{"compound": "CHCCHCHCC adsorbed on the Mo(111) surface", "method": "rev-vdW-DF2", "net QTAIM charge on the adsorbate [e]": -2.89, "ΔΦ (after minus before adsorption) at one adsorbate per 1.2 nm² [eV]": -0.14, "highest harmonic wavenumber of the adsorbate [1/cm]": 3046}
{"compound": "RuO(C2H4)F3 adsorbed on the Ru(0001) surface", "method": "rev-vdW-DF2", "net QTAIM charge on the adsorbate [e]": -1.79, "ΔΦ (after minus before adsorption) at one adsorbate per 1.02 nm² [eV]": 0.60, "highest harmonic wavenumber of the adsorbate [1/cm]": 2997}
{"compound": "RuCp2 adsorbed on Ir(111), with a quarter layer of O in fcc hollows (2×2)", "system": "coverage 0.98 per nm², intact", "method": "r2SCAN+rVV10", "remark": "partly dissociated, with a bond stretched by over 18%", "net atoms-in-molecules (Bader) charge on the adsorbate [e]": 0.38, "adsorbate-induced work function change [eV]": -2.11}
{"compound": "trisilylamine adsorbed on bare monoclinic ZrO2(-111)", "system": "coverage 0.75 per nm², intact", "method": "r2SCAN+rVV10", "remark": "at best metastable, as a reacted form is lower in r2SCAN+rVV10", "net atoms-in-molecules (Bader) charge on the adsorbate [e]": 0.16, "shift in the local vacuum level above the surface upon adsorption [eV]": 0.22}